Computed values

crystal	case	theory	remark	result
N_O in low-density a-InGaZnO4 (4.75 g/cm³)	parent site O, CN = 4: Ga (1.86 Å), Zn (1.96, 2.00, 2.07 Å)	HISS	a learned potential made the glass; not checked against measurements, and a related check on crystals missed; a single hole may be bound too weakly; one site in one model	effective correlation energy U 0.38 eV
Si_C near the interface of SiO2 with the polar (0001) and (000-1) faces of 4H-SiC	4H-SiC(0001)/SiO2, Si face, interface 1, 1.1 Å inside the SiC, site coordination 4 Si	r²SCAN	one site in one model; the same calculation in HSE06 missed its lab check	effective correlation energy U (charge +1) 0.59 eV